Q: What does r2SCAN-D4//ωB97X-D3(BJ) give for the ionizing collision of an electron with a free AsOBr₃ molecule producing AsOBr₂ + Br⁺ + 2e (remark: not checked against measurements)?
A: The thermochemical reaction threshold ΔE(0 K) is 13.96 eV.

Task: estimate the ωB97M-V//ωB97X-D3(BJ) result for InH(NiPr₂)⁺ formation from gas-phase InH₂(NiPr₂) (e⁻ + InH₂(NiPr₂) → InH(NiPr₂)⁺ + H + 2e⁻) (remark: not checked against measurements).
Answer: thermochemical reaction threshold ΔE(0 K) 8.89 eV

Q: What does ωB97M-V//ωB97X-D3(BJ) give for the gas-phase dissociative ionization e⁻ + Mo(NtBu)2Br2 → Mo(NtBu)2Br⁺ + Br + 2 e⁻ (remark: not checked against measurements)?
A: The thermochemical reaction threshold ΔE(0 K) is 10.78 eV.

Task: estimate the PBE0-D3(BJ)//ωB97X-D3(BJ) result for the formation of the GaCl(OH)⁺/Cl⁻ ion pair in electron collisions with free GaCl₂(OH) molecules (remark: not checked against measurements).
Answer: thermochemical reaction threshold ΔE(0 K) 8.61 eV

Q: What does ωB97M-V//ωB97X-D3(BJ) give for gas-phase dissociative attachment (e + BCl(OH₂) → H₂O + BCl⁻) (remark: not checked against measurements)?
A: The thermochemical reaction threshold ΔE(0 K) is 0.23 eV.

Q: What does CCSD(T)//ωB97X-D3(BJ) give for the gas-phase dissociative ionization e⁻ + Zr(OiPr) → Zr + OiPr⁺ (rearranged) + 2 e⁻ (remark: not checked against measurements; an atom's spin-orbit lowering may be too small)?
A: The thermochemical reaction threshold ΔE(0 K) is 10.73 eV.

Q: What does ωB97M-V//ωB97X-D3(BJ) give for the gas-phase dissociative electron attachment e⁻ + Zr(CH2tBu)Cl3 → ZrCl3 + CH2tBu⁻ (remark: not checked against measurements)?
A: The thermochemical reaction threshold ΔE(0 K) is 2.78 eV.

Q: What does ωB97M-V//ωB97X-D3(BJ) give for the gas-phase ion-pair formation e⁻ + V(OMe)3 → V(OMe)2⁺ + OCH3⁻ + e⁻ (remark: not checked against measurements)?
A: The thermochemical reaction threshold ΔE(0 K) is 8.96 eV.

Task: estimate the PBE0-D3(BJ)//ωB97X-D3(BJ) result for the gas-phase ion-pair formation e⁻ + GaMe3(NMe3) → GaMe2(NMe3)⁺ + CH3⁻ + e⁻ (remark: not checked against measurements).
Answer: thermochemical reaction threshold ΔE(0 K) 8.02 eV

Task: estimate the PBE0-D3(BJ)//ωB97X-D3(BJ) result for the gas-phase dissociative electron attachment e⁻ + HfCp(NMe2) → Hf(NMe2) + Cp⁻ (remark: not checked against measurements).
Answer: thermochemical reaction threshold ΔE(0 K) 2.43 eV

Q: What does r2SCAN-D4//ωB97X-D3(BJ) give for the gas-phase dissociative electron attachment e⁻ + TeF2 → TeF + F⁻ (remark: not checked against measurements)?
A: The thermochemical reaction threshold ΔE(0 K) is 0.37 eV.

Q: What does r2SCAN-D4//ωB97X-D3(BJ) give for ReOF₃⁺ formation from gas-phase ReOF₄ (e⁻ + ReOF₄ → ReOF₃⁺ + F + 2e⁻) (remark: not checked against measurements)?
A: The thermochemical reaction threshold ΔE(0 K) is 14.41 eV.

Q: What does ωB97M-V//ωB97X-D3(BJ) give for the gas-phase ion-pair formation e⁻ + BHMe → BH⁻ + CH3⁺ + e⁻ (remark: not checked against measurements)?
A: The thermochemical reaction threshold ΔE(0 K) is 13.16 eV.

Q: What does ωB97M-V//ωB97X-D3(BJ) give for the gas-phase dissociative ionization e⁻ + CuCp(OH) → CuCp + OH⁺ + 2 e⁻ (remark: not checked against measurements; the double hybrid and the other functionals disagree)?
A: The thermochemical reaction threshold ΔE(0 K) is 15.80 eV.

Task: estimate the ωB97M-V//ωB97X-D3(BJ) result for dissociative electron attachment to gas-phase SiHBr₂I yielding SiHBrI⁻ + Br (remark: not checked against measurements).
Answer: thermochemical reaction threshold ΔE(0 K) 1.03 eV

Task: estimate the CCSD(T)//ωB97X-D3(BJ) result for dissociative electron attachment to gas-phase BF₂Cl yielding BFCl⁻ + F (remark: not checked against measurements).
Answer: thermochemical reaction threshold ΔE(0 K) 5.81 eV

Task: estimate the CCSD(T)//ωB97X-D3(BJ) result for dissociative electron attachment to gas-phase AlHCl₂ yielding AlHCl⁻ + Cl (remark: not checked against measurements).
Answer: thermochemical reaction threshold ΔE(0 K) 3.45 eV

Task: estimate the r2SCAN-D4//ωB97X-D3(BJ) result for the gas-phase ion-pair formation e⁻ + MgH(OMe) → Mg(OMe)⁺ + H⁻ + e⁻ (remark: not checked against measurements).
Answer: thermochemical reaction threshold ΔE(0 K) 9.59 eV

Task: estimate the r2SCAN-D4//ωB97X-D3(BJ) result for Mo(CO)₂⁺ formation from gas-phase MoCl(CO)₂ (e⁻ + MoCl(CO)₂ → Mo(CO)₂⁺ + Cl + 2e⁻) (remark: not checked against measurements; a ground state's spin is unsure).
Answer: thermochemical reaction threshold ΔE(0 K) 11.64 eV

Q: What does r2SCAN-D4//ωB97X-D3(BJ) give for the dissociative (e,2e) reaction of gas-phase BeS leading to S⁺ and atomic Be (remark: not checked against measurements)?
A: The thermochemical reaction threshold ΔE(0 K) is 13.96 eV.

Q: What does ωB97M-V//ωB97X-D3(BJ) give for the gas-phase ion-pair formation e⁻ + Ga(allyl)3 → Ga(allyl)2⁺ + allyl⁻ + e⁻ (remark: not checked against measurements)?
A: The thermochemical reaction threshold ΔE(0 K) is 7.87 eV.

Q: What does r2SCAN-D4//ωB97X-D3(BJ) give for YCl₂(PH₃)⁺ formation from gas-phase YCl₃(PH₃) (e⁻ + YCl₃(PH₃) → YCl₂(PH₃)⁺ + Cl + 2e⁻) (remark: not checked against measurements)?
A: The thermochemical reaction threshold ΔE(0 K) is 11.24 eV.

Task: estimate the r2SCAN-D4//ωB97X-D3(BJ) result for the gas-phase dissociative ionization e⁻ + 4-NCC6H4NH2 → C7H4N (SMILES N#Cc1cc[c]cc1) + NH2⁺ + 2 e⁻ (parent molecule: 4-aminobenzonitrile).
Answer: thermochemical reaction threshold ΔE(0 K) 15.39 eV

Q: What does PBE0-D3(BJ)//ωB97X-D3(BJ) give for the gas-phase dissociative ionization e⁻ + Zr(NEt2)2 → Zr(NEt2) + NEt2⁺ (rearranged) + 2 e⁻ (remark: not checked against measurements; a ground state's spin is unsure)?
A: The thermochemical reaction threshold ΔE(0 K) is 9.05 eV.

Q: What does B2GP-PLYP-D3(BJ)//ωB97X-D3(BJ) give for the ionizing collision of an electron with a free GeF₂Cl molecule producing GeFCl + F⁺ + 2e (remark: not checked against measurements)?
A: The thermochemical reaction threshold ΔE(0 K) is 20.40 eV.

Task: estimate the r2SCAN-D4//ωB97X-D3(BJ) result for the gas-phase dissociative electron attachment e⁻ + MoO2(Me-amd)2 → MoO(Me-amd)2⁻ + O (Me-amd: N,N'-dimethylacetamidinato) (remark: not checked against measurements).
Answer: thermochemical reaction threshold ΔE(0 K) 5.86 eV

Task: estimate the PBE0-D3(BJ)//ωB97X-D3(BJ) result for the gas-phase dissociative electron attachment e⁻ + Hf(NMe2)3(NEtMe) → Hf(NMe2)3 + NEtMe⁻ (remark: not checked against measurements).
Answer: thermochemical reaction threshold ΔE(0 K) 3.46 eV

Task: estimate the ωB97M-V//ωB97X-D3(BJ) result for the gas-phase ion-pair formation e⁻ + Ph → C6H4⁺ (SMILES c1ccccc#1) + H⁻ + e⁻ (parent molecule: phenyl radical) (remark: not checked against measurements).
Answer: thermochemical reaction threshold ΔE(0 K) 12.23 eV

Q: What does ωB97M-V//ωB97X-D3(BJ) give for the gas-phase dissociative ionization e⁻ + SnMe3(SiH3) → SnMe2(SiH3)⁺ + CH3 + 2 e⁻ (remark: not checked against measurements)?
A: The thermochemical reaction threshold ΔE(0 K) is 9.31 eV.

Q: What does ωB97M-V//ωB97X-D3(BJ) give for the gas-phase dissociative electron attachment e⁻ + BCl2(NEt2) → BCl2 + NEt2⁻ (remark: not checked against measurements)?
A: The thermochemical reaction threshold ΔE(0 K) is 4.76 eV.

Task: estimate the CCSD(T)//ωB97X-D3(BJ) result for the gas-phase ion-pair formation e⁻ + S2 → S⁺ + S⁻ + e⁻ (parent molecule: disulfur) (remark: not checked against measurements).
Answer: thermochemical reaction threshold ΔE(0 K) 12.51 eV

Q: What does B2GP-PLYP-D3(BJ)//ωB97X-D3(BJ) give for the gas-phase dissociative ionization e⁻ + ZnMe(vinyl) → Zn(vinyl) + CH3⁺ + 2 e⁻ (remark: not checked against measurements)?
A: The thermochemical reaction threshold ΔE(0 K) is 12.90 eV.